Calculated properties

LDA on r²SCAN+rVV10 geometries gives an m-HfO₂ (100) slab in vacuum (P21/c, 6 cation layers) (O → NH substitution, 2 per 27 Å² on each side) (remark: not checked against measurements; sensitive to the arrangement of H) an absolute vacuum-level difference between the two surfaces of 0.00 eV.